DFT results

Crystal  Space group  Case  Theory  Result
InBPSb  P3m1, No. 156  -1.2% uniaxial strain along [1-100]  Hartree-Fock  calculated smallest direct gap 6.544 eV
La₄O₃  I4/mmm, No. 139  +0.5% biaxial strain in the (001) plane  AM05  density of states within about 0.2 eV of the Fermi level 0.697 states/eV per atom
V₁₀SrO₁₅  Cmce, No. 64  +2% uniaxial strain along [010]  PBEsol  largest spin moment on one atom 1.224 μB; energy relative to the unstrained cell 2.897 meV/atom; uniaxial stress, positive in tension 4.215 GPa
TiTa₃O₈  I-42m, No. 121  -  r2SCAN  energy of formation -2.83 eV per atom